Simulation summary

Compound, Space group, System, Theory, Remark, Result
Al2O3/In-terminated InP(001), -, O atom (bonded to 4 Al at 1.77 to 2.28 Å; 4.8 Å into the amorphous Al2O3 from the interface) in a stack, HSE06 hybrid DFT, one small model of the interface, ground-state O partial charge from intrinsic atomic orbitals -0.89 e
clean C54-TiSi2(001), -, "F atom (bonded to Ti of the surface) of reacted WF6 (split into F4W (on Si and Ti), F (on Si and Ti) and F (on Ti)), coverage = 0.64/nm2", PBEsol ΔSCF on r2SCAN+rVV10 geometries, "not checked against measurements; the thin slab distorts; the surface is metastable, as it has a lower form; other products may be lower", "chemical shift of the fluorine 1s binding energy relative to fluorine bonded to tungsten in WF6 vapour, corrected by adding the work function of the adsorbate-free surface -5.74 eV"
"In-Ga-Zn oxide (amorphous, 3:1:1 metal atomic ratio)", -, "In atom (bonded to 5 O; 3.76 Å from the defect) at an O vacancy holding two H (charge 0; as two H on metals; the missing O was bonded to 3 In; nearest metals In at 2.0 Å, In at 2.2 Å, In at 2.5 Å, Zn at 2.6 Å and In at 3.6 Å)", r2SCAN meta-GGA, not checked against measurements; a learned potential made the glass; with the core hole its sign may differ, "ΔEB(In 1s, initial state) with respect to the pristine-film In average 0.21 eV; initial-state chemical shift of the In 1s XPS binding energy from the same atom's defect-free value -0.04 eV"
"Te-doped Si (Fd-3m, 3.9×10²⁰ cm⁻³, 0.781 at.% substitutional Te)", -, "periodic dopants in charge state q = 0, undoped lattice parameters from r2SCAN, w/o SOC", r2SCAN meta-GGA, the same calculation in HSE06 missed its lab check, "theoretical host band gap change from the same number of free electrons alone (jellium countercharge, no dopant atoms) -0.008 eV; conductivity effective mass of the undoped host with an equal electron concentration in jellium 0.361 mₑ; unscreened ħω_p (undoped host, same electron count, jellium background) 1.72 eV"
Mo(110) (clean surface), -, "surface Mo atom (bonded to H and 10 Mo, and to Si of the adsorbate; 0.1 Å above the adsorbate-free surface's top heavy atom; one of 3 alike) beside the adsorbed product of the step SiH3* → SiH2* + H* (earlier: SiH4 dissociates at its bond to H), coverage = 0.89/nm2", RPBE ΔSCF on r2SCAN+rVV10 geometries, "its lab check passed, but had no case like this; the product may have lower forms", BE(Mo 3d5/2) relative to the Fermi edge with single-line experimental calibration 227.70 eV; molybdenum 3d5/2 core-electron binding energy shift (ΔCEBE) from the same level in the substrate -0.19 eV
gallium monoarsenide, F-43m, "Ga-site P at the 90° As-core Shockley partial, Burgers vector 1/6⟨112⟩, line along ⟨110⟩, glide plane (111), core structure: glide set, with the double-period reconstruction, one defect per 16.0 Å of line", r2SCAN meta-GGA, -, "nearest-neighbor distance of P at the dislocation core, charge state -1 2.32 Å; Löwdin Q(P), core site, charge state -1 0.20 e; local magnetic moment of P at the dislocation core, charge state -1 (Hirshfeld partitioning) 0.01 μ_B; distance r from the core center, most stable site, charge state -1 4.3 Å; Voronoi excess volume, before segregation, of its most favourable core site at charge -1 -2.2 %"
pair of neutral Cu and Sb atoms in vacuum, -, "lowest electronic state found, relative to the separated-atom limit", scalar-relativistic PBE0, not checked against measurements, interaction potential at an internuclear distance of 2.2 Å -1.691 eV
gaseous AlMe3(PMe3)⁺, -, "doublet, cation of: trimethyl(trimethylphosphine)aluminium", ωB97X-D3(BJ), -, ∠(C–Al–P)_max 110 degrees
α-cristobalite SiO2(101) slab terminated by 4.9 single Si–OH groups per nm² of surface, -, "etch step (*CH2)(*O)2SiF + HF(g) + H2O(g) → (*CH2)(*O)SiF2 + *OH + H2O(g) (HF breaking the Si-O back bond, with H2O as the proton's relay; CH2 in place of one of the site's O neighbours), in-plane cell area of 1.63 nm²", r2SCAN+rVV10, -, "E_HOMO (slab, before reaction, vs. vacuum) -8.19 eV; energy of the lowest unoccupied state of the initial slab, referenced to vacuum -1.49 eV; change in surface-normal dipole per cell at the TS vs. the pre-reaction surface (outward positive) 0.32 e Å"
Σ13 (111) twist grain boundary in diamond-cubic Si, -, -, r2SCAN meta-GGA, not checked against measurements, W_sep referenced to bulk-cut surfaces after relaxation 2.51 J/m²; perfect-crystal cleavage energy for the planes of the boundary 3.12 J/m²
"gaseous HfC10ClH30N3Si2, the monomer of Hf2(hmds)2(NMe2)4Cl2", -, "from the crystal with space group C2/c, 2 formula units per primitive cell", rev-vdW-DF2, -, permanent electric dipole moment (μ) 2.52 D
fluorinated silicate glass (SiOF) containing 7 at.% F (Si36F8O68 cell), -, "reaction Si-F + H2O → Si-OH + HF of one molecule with one Si-F bond, at one 1.58 Å Si–F bond selected for a low product energy, attacked Si coordinated by 1 F and 3 O, leaving F by 1 Si", rev-vdW-DF2 on r2SCAN+rVV10 geometries, not checked against measurements; the glass is a bond-switching model, energy of the molecular precursor state relative to the gas-phase molecule plus the empty glass -0.53 eV
gas-phase dissociative electron attachment e⁻ + Hf(NMe2)2(NEtMe) → Hf(NMe2)2 + NEtMe⁻, -, -, r2SCAN-D4//ωB97X-D3(BJ), not checked against measurements, thermochemical threshold Eth(0 K) 3.39 eV
a free-standing (001) film of 6 cation layers cut from brookite (Pbca) TiO2, -, "indexed on a 9.2 × 5.4 × 5.1 Å cell, at -2% biaxial strain, bare", one-shot HSE06 on r2SCAN+rVV10 orbitals and geometries, this method missed its lab check; the k-mesh can miss a band edge, ionisation energy from the bulk band edge (mean of both faces) 8.24 eV
an extra Cu atom in amorphous SrTiO3, -, "charge +1, mean over cells", DD-PBE0 on r2SCAN geometries, not checked against measurements; a learned potential made the glass, diffusion barrier for 10 Å of travel starting at the global-minimum site 1.43 eV
gas-phase dissociative ionization e⁻ + Ta(NEt)H3 → Ta(NEt)H2⁺ + H + 2 e⁻, -, -, B2GP-PLYP-D3(BJ)//ωB97X-D3(BJ), not checked against measurements, thermochemical threshold Eth(0 K) 10.27 eV